Calculated properties

| Compound | Space group | System | Method | Result |
|---|---|---|---|---|
| Sc3AsTe | Pnma | - | r2SCAN meta-GGA | modulus of rigidity 52 GPa; E-modulus 128 GPa |
| Pt8Cu3Ag5 | R-3m, no. 166 | - | r2SCAN+rVV10 | V/N 14.9 Å^3/atom |
| PdReN2 | P-6m2, no. 187 | rich: N | r2SCAN meta-GGA | surface energy γ of the lowest-energy face in its most stable termination at the nitrogen-rich limit 2.42 J/m² |
| Cu15AuB16S32 | P-4, no. 81 | - | r2SCANh | theoretical VBM–CBM gap 2.62 eV |
| BiNbO4 | Cc | Zr on Nb's site | r2SCAN, against HSE06's band edges | EC − ED 3.39 eV; min(ET − EV, EC − ET) for the deepest defect level 0.91 eV; dopant acceptor level above the VBM 0.91 eV |
| MgCo2Ge2 | I4/mmm, no. 139 | - | r2SCAN meta-GGA | V/N 14.7 Å^3/atom |
| MgAl8V3O16 | P1, no. 1 | - | r2SCAN+U | modulus of rigidity 108 GPa; E-modulus 277 GPa |
| Sr2Ag7Se6 | P-31m, no. 162 | - | r2SCAN meta-GGA | net magnetization 0.00 Bohr magnetons per atom |